* AlMe2Cl adsorbed on hydroxylated monoclinic ZrO2(-111), with 2.3 terminal OH, 2.3 bridging OH and 2.3 H2O per nm², undissociated, 0.75 molecules/nm²: r²SCAN+rVV10 (remark: a bond of the surface opens) min. d(Cl–Zr), adsorbate Cl to surface Zr 2.80 Å, min. d(Al–O), adsorbate Al to surface O 1.84 Å, largest change in d(Al–Cl) from the free to the adsorbed molecule 0.169 Å, largest change in d(Al–C) from the free to the adsorbed molecule 0.029 Å